Computed values

crystal & symmetry & case & method & remark & result \\
\hline
the gas-phase ion-pair formation e⁻ + CuCp(PF3) → CuCp⁺ + PF3⁻ + e⁻ & - & - & r2SCAN-D4//ωB97X-D3(BJ) & not checked against measurements & thermochemical threshold energy at 0 K 9.90 eV \\
C$_2$H$_6$* → 2 CH$_3$* on Co/Si-terminated CoSi(100) & - & - & optB88-vdW//rev-vdW-DF2 & the same calculation in rev-vdW-DF2 missed its lab check & activation barrier from the adsorbed reactant 2.23 eV; energy of the transition state relative to the gas-phase reactant 1.83 eV \\
Ti–Pd pair (neutral atoms, isolated) & - & lowest electronic state found, spin-unrestricted & scalar-relativistic r2SCAN & - & expectation value of S² (2 Å apart) 2.02 \\
gas-phase reaction Cu(acac)(py) → Cu(acac) + pyridine & - & acac: acetylacetonato, py: pyridine & a collision-limit estimate on r2SCAN-D4//PBE0-D3(BJ) & not checked against measurements & log10 of an upper bound on the high-pressure rate constant in s⁻¹ (200 °C) 1.8; log10 of an upper bound on the high-pressure rate constant in s⁻¹ (300 °C) 4.7; log10 of an upper bound on the high-pressure rate constant in s⁻¹ (400 °C) 6.8 \\
cubic Au & No. 225 & free-standing (110) slab, 0.44 nm thick,, 3 atomic layers, 300 K, current along [001] & PBEsol on rescaled r2SCAN geometries & not checked against measurements & ballistic conductance per width 5.07 G₀/nm; ballistic conductance per cross-sectional area 0.907 ×10¹⁵ S/m²; ratio to the bulk's ballistic conductance per area 1.03; ratio to the bulk's conductivity (at the same constant relaxation time) 0.835 \\
amorphous oxide with a metal composition of In:Ga:Zn = 1:3:6 & - & Zn atom (bonded to 4 O at 1.92 to 1.99 Å), defect-free, quenched sample 1 & r2SCAN with semicore states & such values missed their lab check; a learned potential made the glass & quadrupole coupling C_Q of ⁶⁷Zn 26.5 MHz \\
gaseous Hf(SiMe3)Cl3⁻ & - & doublet, anion of: trichloro(trimethylsilyl)hafnium & ωB97X-D3(BJ) & - & largest Cl-Hf-Si angle 127 degrees \\
CH$_3$C(C)(CH$_2$)NH$_2$ adsorbed on the Co (0001) facet & - & - & rev-vdW-DF2 & - & net Bader charge on the adsorbate -0.75 e; work function change on adsorption (one adsorbate per 0.85 nm²) -1.30 eV; highest harmonic wavenumber of the adsorbate 3394 cm-1 \\
F⁻ attack on Si(OH)$_3$-CH$_2$SiH$_3$ (a cluster representing SiC or SiCO) with Si–C cleavage in water & - & 2 further explicit waters, etchant at 1 mol/L, associative path & PBE0-D3(BJ)/SMD//B3LYP-D4 & this method missed its lab check & Gibbs energy of the reactant complex relative to the separated reactants (25 °C) -3.2 kJ/mol; Gibbs energy of the first transition state relative to the separated reactants (Si-F forms, 25 °C) 41.6 kJ/mol; Gibbs energy of the intermediate relative to the separated reactants (adduct, 25 °C) 32.2 kJ/mol; Gibbs energy of the second transition state relative to the separated reactants (Si-C breaks and H transfer, 25 °C) 117.3 kJ/mol; Gibbs energy of the product complex relative to the separated reactants (25 °C) -55.7 kJ/mol \\
gas-phase reaction HCl + Si(OCH3)(OSiH3)3 → Si(OH)(OSiH3)3 + CH3Cl & - & second reactant: a molecular model of a methoxy group; surface modeled: silica & ωB97M-V//ωB97X-D3(BJ) & not checked against measurements & activation enthalpy at 298 K (from separated reactants, singlet path) 226.5 kJ/mol \\
3R-MoS$_2$ & No. 160 & Al$_\text{i}$ center & DD-RSH-CAM & a charge may not be stable; a lower state may be missing; this method missed its lab check & highest stable charge 3 e \\
aqueous [VO3(OH)]²⁻ & - & tetrahedral, singlet & B3LYP-D4/C-PCM with 12 explicit outer waters & - & mean bond length from V to oxo 1.682 Å; mean bond length from V to hydroxide 1.833 Å; mean number of hydrogen bonds donated to the outer waters 1; mean number of hydrogen bonds accepted from the outer waters 8.7 \\